* trigonal Nb₂Ru (space group #164): HSE06 density of states N(E) averaged over approximately EF ± 0.2 eV 0.317 states/eV per atom